First-principles data

We ran rVV10 on C10H8N2O2Se (P-1) (remark: doubtful) and found that its effective mass of electrons is 3.88 m_0.
We ran HSE06 on CuCd₂GaS₄ (I-42m) and found that its calculated bandgap is 1.93 eV.